Calculated properties

r2SCAN+rVV10 predicts that an antiparallel bilayer of boron phosphide sliding from Ab Ba to Ab Cb stacking (site letters run upward through the stack, cations lowercase and anions uppercase) (remark: not checked against measurements) has an interlayer binding energy (in Ab Cb stacking) of 17.13 meV/Å².